Simulation summary

[SevenNet-0 (machine-learned potential)] Y2Sc3InN6 (Cm): polycrystalline shear modulus in the Voigt-Reuss-Hill approximation = 91.67 GPa, E_Hill = 234.2 GPa
[r²SCAN] CaH2O2, isolated sheet, +3% in-plane biaxial strain: lowest optical-branch frequency at the BZ center (negative for an imaginary mode) = 237.2 cm⁻¹